DFT (PBEsol) gives the neutral Na self-interstitial in NaBiHf2O6 in Imm2 (30-atom supercell, referenced to the pure elements) a ΔE_f of 1.63 eV.

hybrid DFT (HSE06) gives the (10-10) face of PtAs in P6_3/mmc (film thickness 10.1 Å) a calculated band gap E_g of 0.00 eV.

HSE03 predicts that the (100) surface of BaMnP in P4/nmm (5.7 Å film) has an electronic density of states near the Fermi level (within about 0.2 eV) of 0.534 states/eV per atom, a near-E_F spin polarization of -18.63 % and a largest atomic spin magnetic moment of 3.491 Bohr magnetons.

hybrid DFT (HSE06) predicts that Ba4BiI5 in Immm has a calculated band gap E_g of 1.86 eV.

DFT (PBEsol) gives LaLu3O6 in Cm a G_Hill of 53.29 GPa, a modulus of elasticity (Hill average) of 141.8 GPa, a Lu2O3–La2O3 mixing energy (P-3m1 endmembers as reference) of 19.87 meV/atom, a VRH Poisson's ratio of 0.330, a longitudinal wave velocity of the polycrystalline aggregate of 4.751 km/s and an aggregate shear-wave velocity V_S of 2.392 km/s.

vdW-DF2 predicts that RhPd4Cu5 in P4/mmm has an electronic density of states near the Fermi level (within about 0.4 eV) of 1.031 states/eV per atom, a near-E_F spin polarization of -11.76 % and a largest atomic spin magnetic moment of 0.763 Bohr magnetons.

DFT (r2SCAN) predicts that Ca substituting for Na in Na2LiRhH6 in P-3m1 (1 in 6) (remark: doubtful) has a total magnetization of the cell of 0.106 Bohr magnetons and a largest atomic spin magnetic moment of 0.011 Bohr magnetons.

r2SCAN-L gives La3BiSe2 in P-3m1 (remark: doubtful: it includes the strain energy of another functional's geometry) a formation energy of -1.83 eV/atom.